DFT results

At the DFT-PBE level, Ga substituting for Ni in NiRuCuAl [F-43m] (1 in 8) (remark: doubtful) shows a density of states within about 0.4 eV of the Fermi level of 0.941 states/eV per atom and a spin polarisation near the Fermi level of -23.80 %.
According to DFT-PBE, InGaSe2 [P2/m, no. 10] has a density of states within about 0.4 eV of the Fermi level of 0.378 states/eV per atom.
According to DFT (LDA), TiMo3Te8 [Pm, no. 6] has a density of states within about 0.4 eV of the Fermi level of 0.445 states/eV per atom.
According to DFT-PBEsol, Cd substituting for Au (next to 5 In and 3 Sn) in Au2In3Sn [R-3m] (25% Cd) has a density of states within about 0.4 eV of the Fermi level of 0.359 states/eV per atom.